Calculated properties

Rh2CoAl3 (space group P4/mmm) by HSE06 -> softest optical mode frequency at q = 0 (negative if unstable) 120.9 cm⁻¹
Ge2In2S5 (space group P-3m1) by rVV10 -> cell volume per atom 23 A^3/atom
1T-HfS2 (space group P-3m1) by rev-vdW-DF2 -> cell volume per atom 22 A^3/atom
H<sub>6</sub>INa (space group R-3m) by vdW-DF-C09 -> softest optical mode frequency at q = 0 (negative if unstable) -150.9 cm⁻¹
AlNbPd<sub>2</sub> (space group P4/mmm) by HISS -> Debye temperature from elastic constants 382.7 K
CsK3Au2P2 (space group Pm) by HSE06 -> calculated bandgap energy 1.5 eV
NaTlZnS2 (space group C2/m) by r2SCAN -> E<sub>f</sub> -0.9 eV/atom
CaMo<sub>2</sub>O<sub>8</sub>Zn (space group I-4) by RPA@r2SCAN -> E<sub>f</sub> -2.2 eV/atom
Ni2AuAg3 (space group P4/mmm) by r2SCAN -> softest optical mode frequency at q = 0 (negative if unstable) 53.29 cm⁻¹
Fe<sub>2</sub>MgO<sub>3</sub> (space group Immm) by r2SCAN -> cell volume per atom 10 A^3/atom
CdNa<sub>2</sub>Se<sub>4</sub>Si (space group I-42m) by MACE-MPA-0 (machine-learned potential) -> softest optical mode frequency at q = 0 (negative if unstable) 27.61 cm⁻¹
CsAgC2 (space group P4/mmm) by PET-OMat-S (machine-learned potential) -> E<sub>f</sub> 0.3 eV/atom